Calculated properties

| compound | case | theory | remark | result |
|---|---|---|---|---|
| splitting of adsorbed SiHBr3 into adsorbed SiHBr2 and one bromine adatom on the silicon-terminated (210) face of TiSi (axis lengths b < c < a) | - | rev-vdW-DF2 | not checked against measurements | ΔE_rxn (species adsorbed separately) -0.68 eV |
| TiN (100), bare | reaction [C4H9S]* + W(CO)6 → [C4H9S]W(CO)5* + CO at a full inhibitor layer of butanethiol (bound by BuSH → C4H9S* + ½ H2; 5.6 per nm²), less one molecule per cell,, 1.78 nm² cell | optB88-vdW//r2SCAN+rVV10 | not checked against measurements; other bonds change too; the reference layer relaxed to a lower form | E(adsorbed products) − E(separated reactants) 1.67 eV |
| the reaction SiHF3* → SiF3* + H* on Si-terminated C54-TiSi2(111) | - | r2SCAN+rVV10//rev-vdW-DF2 | not checked against measurements; a pose with a barely broken bond is lower | ΔE_rxn (species adsorbed separately) -0.55 eV |
| a-SiO2 with a surface OH coverage of 4.1 per nm² | reaction O-H* + HfCp2Cl2 → O-Hf(C5H5)2Cl* + HCl (HfCp2Cl2 = dichlorobis(cyclopentadienyl)hafnium) at a full inhibitor layer of acetic acid (bound by AcOH + OH* → C2H3O2* + H2O; 3.4 per nm²), less one molecule per cell,, 1.45 nm² cell | HSE06-D3(BJ)//r2SCAN+rVV10 | not checked against measurements; one patch of a glass that a learned potential made; the slab has a lower form | E(adsorbed products) − E(separated reactants) 0.03 eV |
| scission of surface-bound CHCHO into surface-bound HCO and CH on Rh(211) | - | optB88-vdW//rev-vdW-DF2 | not checked against measurements | ΔE_rxn (species adsorbed separately) -0.21 eV |
| amorphous HfAl2O5 | reaction Hf-O + HF → Hf-F + H-O of one molecule with one Hf-O bond, at one 2.01 Å bond picked for a low transition state, with the attacked Hf bonded to 6 O, and the leaving O to 2 Al and 1 Hf at angles of 107° and 136° to the bond | PBE0-D3(BJ) on r2SCAN+rVV10 geometries | the same calculation in r2SCAN+rVV10 missed its lab check on reaction energies; a learned potential made the glass; other bonds change too; the search is unsure in glasses with a metal; the molecule falls apart with no barrier; the attacked bond doesn't fully break | energy change on reaction, starting from the free gas and the gas-free glass (negative when favoured) -0.12 eV |
| amorphous HfO2 with 6.7 OH per nm² | reaction [C6H13S]* + Hf(NMe2)4 → NMe2* + [C6H13S]Hf(NMe2)3 (Hf(NMe2)4 = tetrakis(dimethylamido)hafnium) at a full inhibitor layer of hexanethiol (bound by HexSH + OH* → C6H13S* + H2O; 4.2 per nm²), less one molecule per cell,, 1.19 nm² cell | rev-vdW-DF2//r2SCAN+rVV10 | not checked against measurements; in the adsorbed product the ligand only bridges to the surface; one patch of a glass that a learned potential made | E(adsorbed products) − E(separated reactants) 0.49 eV |
| BHF2(a) → BF2(a) + H(a) on the Ru(0001) facet | - | r2SCAN+rVV10//rev-vdW-DF2 | not checked against measurements | ΔE_rxn (species adsorbed separately) -0.11 eV |
| Ir(211): cyclo[CH(O)CH2CH2CHCHCH2CH2CH]* → cyclo[CCH2CH2CHCH(O)CH2CH2CH]* + H* | - | RPBE//rev-vdW-DF2 | not checked against measurements | ΔE_rxn (species adsorbed separately) -0.64 eV |
| Si(111) with a full layer of H, one on each top Si atom | etch step (*Si)SiF3 + F(g) → *Si• + SiF4(g) (F• breaking the last Si-Si back bond; once the site has reacted with 2 HF), 1.15 nm² cell | rev-vdW-DF2//r2SCAN+rVV10 | not checked against measurements; its electronic state is in doubt | reaction energy ΔE = E(separated products) − E(separated reactants) -4.69 eV; energy of the adsorbed product state with respect to the separated reactants -4.94 eV; E_des(product) 0.25 eV |
| splitting of an adsorbed NCCN molecule into 2 CN adspecies on Mo(110) | - | r2SCAN+rVV10//rev-vdW-DF2 | not checked against measurements | ΔE_rxn (species adsorbed separately) -1.12 eV |
| scission of chemisorbed SiCl2I into adsorbed SiClI and adsorbed Cl on CsCl-type RuSi(110) with Ru/Si termination | - | optB88-vdW//rev-vdW-DF2 | not checked against measurements | ΔE_rxn (species adsorbed separately) 0.69 eV |
| PtSi(011) surface step from Pt(CH3)2* + H* to Pt(CH3)* + CH4* (terminating layer Si, crystal axes b < a < c) | - | RPBE//rev-vdW-DF2 | this method puts whole depositions too far uphill; a pose with a barely broken bond is lower | ΔE_rxn (species adsorbed separately) 0.01 eV |
| surface step NH3* + O* ⟶ NH2* + OH* on RuAl(100) terminated by Al | - | rev-vdW-DF2 | not checked against measurements | ΔE_rxn (species adsorbed separately) -0.45 eV |
| CH3CC* + O* → CH2CC* + OH* on Co(0001) | - | rev-vdW-DF2 | not checked against measurements | ΔE_rxn (species adsorbed separately) 0.56 eV |
| amorphous SiBCN containing 8 atomic percent hydrogen (modeled as Si28B24N54C8H10) | reaction Si-N + NH3 → Si-NH2 + H-N of one molecule with one Si-N bond, mean over 3 typical bonds | rev-vdW-DF2 on r2SCAN+rVV10 geometries | the same calculation in r2SCAN+rVV10 missed its lab check on reaction energies; the glass is a bond-switching model; this glass's gap and easiest reactions may be those of defects; many such bonds gave no path; at some sites the attacked bond doesn't fully break; at some sites the search may have missed a lower form | energy change on reaction, starting from the free gas and the gas-free glass (negative when favoured) 2.61 eV |
| the reaction Al(CH3)I* → Al(CH3)* + I* on Al-terminated Al3Ti(110) | - | optB88-vdW//rev-vdW-DF2 | this method puts whole depositions too far uphill | ΔE_rxn (species adsorbed separately) 0.12 eV |
| dissociation of adsorbed Mo(OH)Cl4 into MoOCl4* and H* on Si-terminated t-MoSi2(112) (tetragonal) | - | rev-vdW-DF2 | this method puts whole depositions too far uphill; the surface itself rearranges | ΔE_rxn (species adsorbed separately) 0.03 eV |
| O2(a) → 2 O(a), CoAl(110), Al/Co termination | - | RPBE//rev-vdW-DF2 | not checked against measurements | ΔE_rxn (species adsorbed separately) -3.93 eV |
| Si0.5Ge0.5(100)-(2×1), with one H on each dimer atom | reaction GeH4 → GeH3* + H* (opening one of the surface's Si-Ge bonds), 1.22 nm² cell | r2SCAN+rVV10 | not checked against measurements; one random arrangement of the alloy | E(adsorbed products) − E(separated reactants) -0.38 eV |
| bare amorphous InGaZnO4 | reaction HfCl3* → HfCl2* + Cl* (further dissociation; following HfCl4 → HfCl3* + Cl*; the grafted Hf is bonded to three O of the surface), 1.16 nm² cell | RPBE//r2SCAN+rVV10 | not checked against measurements; one patch of a glass that a learned potential made; other bonds change too | reaction energy 0.17 eV |
| amorphous Si3N4 with 4.3 NH2 and 4.3 NH per nm², carrying the product of N-H* + MoO2Br2 → N-MoO2Br* + HBr | reaction MoO2Br* + H2 → MoHOBr(OH)*, 1.16 nm² cell | r2SCAN+rVV10 | not checked against measurements; its edge-sharing tetrahedra may be unusually reactive; one patch of a glass that a learned potential made; the precursor's own reaction is doubtful; the slab has a lower form | E(adsorbed products) − E(separated reactants) 0.59 eV |
| otherwise H-passivated 4H-SiC(0001) surface with bilayer-high steps | reaction Br* + H* → HBr(g) (recombinative desorption) at two neighbouring atoms of a step's edge (C-Br and C-H), 2.62 nm² cell | rev-vdW-DF2//r2SCAN+rVV10 | not checked against measurements | net reaction energy to the desorbed, separated products 3.24 eV |
| H loss from cyclo[C(CCH3)CHCHCHCH]* to the surface, giving cyclo[C(CCH3)CCHCHCH]* + H*, on Al/Ni-terminated NiAl(110) | - | r2SCAN+rVV10//rev-vdW-DF2 | not checked against measurements | ΔE_rxn (species adsorbed separately) -0.10 eV |